Calculated properties

intermetallic AuPd$_5$Sn$_6$ in P-3m1 was studied in r²SCAN, where its mean density of states in a window of roughly ±0.4 eV centred on E$_F$ equals 0.386 states/eV per atom.
Within optB88-vdW, Re$_2$MoTe$_6$ (rhenium molybdenum telluride) in C2/m (at 2 GPa) is found to have a mean density of states in a window of roughly ±0.2 eV centred on E$_F$ of 0.569 states/eV per atom.
Within HSE06, Zr3Ge2SiN8 in R3m (remark: doubtful) is found to have a calculated band gap of 0.6 eV.
BaMgSbH in P4/nmm was studied in SevenNet-0 (machine-learned potential), where its softest optical mode frequency at q = 0 (negative if unstable) equals 61.94 1/cm.
MgGa$_2$SiN$_4$ in I-42m was studied in r²SCAN, where its hole eff. mass (directional harmonic avg.) equals 0.971 m_0, its Hill-averaged shear modulus G$_H$ equals 111.8 GPa, its Hill Young's modulus E$_H$ equals 281.5 GPa, its C11 equals 300.9 GPa and its C12 equals 135.9 GPa.
Within HSE06, Ba$_2$LaAcO$_4$Br$_2$ in Amm2 (on the lattice of Ba2LaAcO4I2) is found to have a calculated direct gap E$_g$,dir of 4.437 eV and a median photon energy of the optical transitions of 9.384 eV.
Within rev-vdW-DF2, Ge$_3$Cl$_4$Br$_2$ in P-3m1 is found to have an E$_{form}$ of -0.9 eV/atom.
Within PET-OMAD-S (machine-learned potential), La$_3$Zn$_4$Si$_2$ (lanthanum zinc silicide) in P-62m is found to have an E$_{form}$ of -0.5 eV/atom.
Within r²SCAN, intermetallic TaCo in P2$_1$/m is found to have a v$_t$ (polycrystal) of 2.682 km/s and a Debye temperature from elastic constants of 370.3 K.
intermetallic Nb$_3$Co$_8$Zn in P3m1 was studied in PBEsol, where its mean atomic volume equals 12 Å³ per atom.
YSe$_2$ (yttrium selenide) in P4/nmm was studied in HSE06, where its mean density of states in a window of roughly ±0.2 eV centred on E$_F$ equals 0.117 states/eV per atom.
C$_{16}$H$_2$Br$_2$F$_{10}$N$_4$ in P-1 (at 6 GPa) was studied in rVV10, where its hole eff. mass (directional harmonic avg.) equals 2.411 m_0.